Q: What does r²SCAN+rVV10 give for Ag₈SnTe₆ [Pmn2₁]?
A: The EFG tensor eigenvalue Vzz for Sn is 2.98 ×10²¹ V/m² and the quadrupole asymmetry parameter for tin is 0.15.

Q: What does r²SCAN+U give for K₃FeTe₂O₉ [P3̄m1]?
A: The EFG tensor eigenvalue Vzz for Fe is -0.50 ×10²¹ V/m², the quadrupole asymmetry parameter for iron is 0.22, the EFG tensor eigenvalue Vzz for Te is 5.42 ×10²¹ V/m² and the quadrupole asymmetry parameter for tellurium is 0.11.

Task: estimate the r²SCAN+rVV10 result for C₁₀H₁₀ClN₃O₂S [P1̄].
Answer: EFG tensor eigenvalue Vzz for S -22.7 ×10²¹ V/m², quadrupole asymmetry parameter for sulfur 0.83, S quadrupolar coupling constant CQ (absolute value) 38.0 MHz, highest S NQR frequency 21.1 MHz, EFG tensor eigenvalue Vzz for Cl 34.5 ×10²¹ V/m² and quadrupole asymmetry parameter for chlorine 0.03

Q: What does r2SCAN meta-GGA give for CaFe₆Al₆ [Immm]?
A: The EFG tensor eigenvalue Vzz for Ca is -1.09 ×10²¹ V/m², the quadrupole asymmetry parameter for calcium is 0.01, the Ca quadrupolar coupling constant CQ (absolute value) is 1.08 MHz and the highest Ca NQR frequency is 0.231 MHz.

Q: What does r2SCAN meta-GGA give for V₅Ge₃ [P6₃/mcm]?
A: The EFG tensor eigenvalue Vzz for Ge is 8.57 ×10²¹ V/m², the quadrupole asymmetry parameter for germanium is 0.44, the Ge quadrupolar coupling constant CQ (absolute value) is 40.6 MHz and the highest Ge NQR frequency is 6.67 MHz.

Task: estimate the r²SCAN+rVV10 result for NaBiTe2 [R-3m].
Answer: EFG tensor eigenvalue Vzz for Na -0.095 ×10²¹ V/m², quadrupole asymmetry parameter for sodium 0.00, Na quadrupolar coupling constant CQ (absolute value) 0.238 MHz, highest Na NQR frequency 0.119 MHz, EFG tensor eigenvalue Vzz for Bi 2.83 ×10²¹ V/m² and quadrupole asymmetry parameter for bismuth 0.00

Q: What does r2SCAN meta-GGA give for LaPd3Si [Imma]?
A: The EFG tensor eigenvalue Vzz for La is 5.40 ×10²¹ V/m², the quadrupole asymmetry parameter for lanthanum is 0.16, the La quadrupolar coupling constant CQ (absolute value) is 26.9 MHz, the highest La NQR frequency is 5.75 MHz, the EFG tensor eigenvalue Vzz for Si is -2.85 ×10²¹ V/m² and the quadrupole asymmetry parameter for silicon is 0.66.

Q: What does r2SCAN meta-GGA give for Ge₃N₄ [I4̄3d]?
A: The EFG tensor eigenvalue Vzz for Ge is 0.23 ×10²¹ V/m², the quadrupole asymmetry parameter for germanium is 0.00, the Ge quadrupolar coupling constant CQ (absolute value) is 1.09 MHz, the highest Ge NQR frequency is 0.182 MHz, the EFG tensor eigenvalue Vzz for N is -8.69 ×10²¹ V/m² and the quadrupole asymmetry parameter for nitrogen is 0.00.

Q: What does r²SCAN+U+rVV10 give for MnZrF6·5H2O [C2]?
A: The EFG tensor eigenvalue Vzz for Mn is 1.55 ×10²¹ V/m², the quadrupole asymmetry parameter for manganese is 0.61, the Mn quadrupolar coupling constant CQ (absolute value) is 12.4 MHz and the highest Mn NQR frequency is 3.49 MHz.

Q: What does r2SCAN meta-GGA give for HfCoPd₂ [P4/mmm]?
A: The EFG tensor eigenvalue Vzz for Hf is -1.31 ×10²¹ V/m², the quadrupole asymmetry parameter for hafnium is 0.00, the Hf quadrupolar coupling constant CQ (absolute value) is 107 MHz, the highest Hf NQR frequency is 22.9 MHz, the EFG tensor eigenvalue Vzz for Co is 0.73 ×10²¹ V/m² and the quadrupole asymmetry parameter for cobalt is 0.00.

Task: estimate the r2SCAN meta-GGA result for Ti₃InAl₂ [P4/mmm].
Answer: EFG tensor eigenvalue Vzz for In -11.8 ×10²¹ V/m², quadrupole asymmetry parameter for indium 0.00, In quadrupolar coupling constant CQ (absolute value) 220 MHz, highest In NQR frequency 36.7 MHz, EFG tensor eigenvalue Vzz for Al -2.23 ×10²¹ V/m² and quadrupole asymmetry parameter for aluminum 0.00

Q: What does r2SCAN meta-GGA give for CaAu₂Zn₃ [P6/mmm]?
A: The EFG tensor eigenvalue Vzz for Ca is 3.15 ×10²¹ V/m², the quadrupole asymmetry parameter for calcium is 0.00, the Ca quadrupolar coupling constant CQ (absolute value) is 3.11 MHz, the highest Ca NQR frequency is 0.667 MHz, the EFG tensor eigenvalue Vzz for Zn is 6.34 ×10²¹ V/m² and the quadrupole asymmetry parameter for zinc is 0.55.

Task: estimate the r2SCAN meta-GGA result for Fe2GeSi [P4/mmm].
Answer: EFG tensor eigenvalue Vzz for Si -0.02 ×10²¹ V/m²

Q: What does r2SCAN meta-GGA give for CaMnAs₂ [P4/nmm]?
A: The EFG tensor eigenvalue Vzz for Ca is -0.51 ×10²¹ V/m², the quadrupole asymmetry parameter for calcium is 0.00, the Ca quadrupolar coupling constant CQ (absolute value) is 0.507 MHz, the highest Ca NQR frequency is 0.109 MHz, the EFG tensor eigenvalue Vzz for Mn is 1.86 ×10²¹ V/m² and the quadrupole asymmetry parameter for manganese is 0.00.

Q: What does r2SCAN meta-GGA give for Sn₃(AsO₄)F₃ [R3]?
A: The EFG tensor eigenvalue Vzz for F is 11.0 ×10²¹ V/m² and the quadrupole asymmetry parameter for fluorine is 0.19.

Task: estimate the r²SCAN+U result for MgMo2O2(PO4)2 [P-1].
Answer: EFG tensor eigenvalue Vzz for Mg 0.56 ×10²¹ V/m², quadrupole asymmetry parameter for magnesium 0.25, Mg quadrupolar coupling constant CQ (absolute value) 2.70 MHz, highest Mg NQR frequency 0.798 MHz, EFG tensor eigenvalue Vzz for P 1.36 ×10²¹ V/m² and quadrupole asymmetry parameter for phosphorus 0.73

Q: What does r2SCAN meta-GGA give for Fe₂Ni₃ [C2/m]?
A: The EFG tensor eigenvalue Vzz for Fe is -1.23 ×10²¹ V/m² and the quadrupole asymmetry parameter for iron is 0.09.

Task: estimate the r²SCAN+rVV10 result for PNH₃F₅ [P2₁/c].
Answer: EFG tensor eigenvalue Vzz for P -1.02 ×10²¹ V/m², quadrupole asymmetry parameter for phosphorus 0.52, EFG tensor eigenvalue Vzz for N -0.93 ×10²¹ V/m², quadrupole asymmetry parameter for nitrogen 0.15, N quadrupolar coupling constant CQ (absolute value) 0.458 MHz and highest N NQR frequency 0.361 MHz

Task: estimate the r²SCAN+rVV10 result for Ag₂CdSnSe₃S [Cm].
Answer: EFG tensor eigenvalue Vzz for S 10.7 ×10²¹ V/m², quadrupole asymmetry parameter for sulfur 0.42, S quadrupolar coupling constant CQ (absolute value) 18.0 MHz and highest S NQR frequency 9.25 MHz

Q: What does r2SCAN meta-GGA give for orthorhombic In₂Mo₃O₁₂?
A: The EFG tensor eigenvalue Vzz for In is 1.05 ×10²¹ V/m², the quadrupole asymmetry parameter for indium is 0.12, the In quadrupolar coupling constant CQ (absolute value) is 19.6 MHz and the highest In NQR frequency is 3.27 MHz.

Q: What does r2SCAN meta-GGA give for BaSrZrSnO₆ [F4̄3m]?
A: The EFG tensor eigenvalue Vzz for Ba is 0.00 ×10²¹ V/m², the EFG tensor eigenvalue Vzz for Sr is 0.00 ×10²¹ V/m², the EFG tensor eigenvalue Vzz for Zr is 0.00 ×10²¹ V/m², the EFG tensor eigenvalue Vzz for Sn is 0.00 ×10²¹ V/m², the EFG tensor eigenvalue Vzz for O is 4.12 ×10²¹ V/m² and the quadrupole asymmetry parameter for oxygen is 0.35.

Q: What does r2SCAN meta-GGA give for Na₃CuH₄ [Pmn2₁]?
A: The EFG tensor eigenvalue Vzz for Cu is 0.86 ×10²¹ V/m², the quadrupole asymmetry parameter for copper is 0.28, the Cu quadrupolar coupling constant CQ (absolute value) is 4.58 MHz and the highest Cu NQR frequency is 2.32 MHz.

Task: estimate the r2SCAN meta-GGA result for Y3Zn2Ga [P4/mmm].
Answer: EFG tensor eigenvalue Vzz for Zn 0.90 ×10²¹ V/m², quadrupole asymmetry parameter for zinc 0.00, Zn quadrupolar coupling constant CQ (absolute value) 2.65 MHz, highest Zn NQR frequency 0.794 MHz, EFG tensor eigenvalue Vzz for Ga -3.00 ×10²¹ V/m² and quadrupole asymmetry parameter for gallium 0.00

Q: What does r²SCAN+rVV10 give for C₁₁H₉F₂NO₃ [P2₁]?
A: The EFG tensor eigenvalue Vzz for N is -8.88 ×10²¹ V/m², the quadrupole asymmetry parameter for nitrogen is 0.18, the N quadrupolar coupling constant CQ (absolute value) is 4.39 MHz and the highest N NQR frequency is 3.49 MHz.